| compound | method | remark | result |
|---|---|---|---|
| Cu(111) (Fm-3m)/CaB₂O₄(101) (Pbcn) interface | r²SCAN+rVV10 with HSE06 band edges | this method failed a lab check: a barrier's change between two metals on one substrate | Schottky barrier to the conduction band 2.83 eV; Schottky barrier to the valence band 4.39 eV |
| NbIr(101) (P4/mmm)/GdScO₃(110) (Pnma) interface | r²SCAN+rVV10 with HSE06 band edges | this method failed a lab check: a barrier's change between two metals on one substrate; 4f levels left out | Schottky barrier to the conduction band 2.48 eV; Schottky barrier to the valence band 3.80 eV |
| NbAs(103) (I4₁md)/Ba₃As₂O₈(01-12) (R-3m) interface | r²SCAN+rVV10 with HSE06 band edges | this method failed a lab check: a barrier's change between two metals on one substrate | Schottky barrier to the conduction band 2.64 eV; Schottky barrier to the valence band 3.63 eV |
| Fe(110) (Im-3m)/Ga₂AsP(100) (P-4m2) [zincblende (110)] interface | r²SCAN+rVV10 with HSE06 band edges | this method failed a lab check: a barrier's change between two metals on one substrate | Schottky barrier to the conduction band 0.827 eV; Schottky barrier to the valence band 0.932 eV |
| TmTl(100) (Pm-3m)/As₂O₅(100) (P2₁2₁2₁) interface | r²SCAN+rVV10 with HSE06 band edges | this method failed a lab check: a barrier's change between two metals on one substrate; 4f levels left out | Schottky barrier to the conduction band 0.0200 eV; Schottky barrier to the valence band 3.77 eV |
| film of Mo(110) on TiO₂(110) (brookite type) | r²SCAN+rVV10 with HSE06 band edges | - | Schottky barrier to the conduction band 0.373 eV |
| 1L-WSSe (Se side down) in contact with Al(111) | r²SCAN+rVV10 with HSE06 band edges | this method failed a lab check: a barrier's change between two contacts, against spectra | Schottky barrier to the conduction band 0.883 eV; Schottky barrier to the valence band 1.05 eV |
| V₂B₃(010) (Cmcm)/Ba₃TiS₅(001) (I4/mcm) interface | r²SCAN+rVV10 with HSE06 band edges | this method failed a lab check: a barrier's change between two metals on one substrate | Schottky barrier to the conduction band 0.243 eV; Schottky barrier to the valence band 1.96 eV |
| W on top of BP(001) | r²SCAN with HSE06 band edges | this method failed a lab check: a barrier's change between two contacts on one III–V crystal; this method failed a lab check: a barrier's change between two nitrides or other such compounds on Si or Ge | Schottky barrier to the conduction band 1.58 eV; Schottky barrier to the valence band 0.370 eV |
| P4/nmm CuMnAs(100) on Pmn21 Ag3PS4(010) | r²SCAN+rVV10 with HSE06 band edges | this method failed a lab check: a barrier's change between two metals on one substrate | Schottky barrier to the conduction band 1.20 eV; Schottky barrier to the valence band 1.10 eV |
| Pt(110) (Fm-3m)/SrAl₄O₇(001) (C2/c) interface | r²SCAN+rVV10 with HSE06 band edges | this method failed a lab check: a barrier's change between two metals on one substrate | Schottky barrier to the conduction band 3.06 eV; Schottky barrier to the valence band 2.54 eV |
| Fm-3m NbN(100) on R-3m NaScO2(10-14), fit 2 | r²SCAN+rVV10 with HSE06 band edges | this method failed a lab check: a barrier's change between two metals on one substrate | Schottky barrier to the conduction band 2.09 eV; Schottky barrier to the valence band 3.70 eV |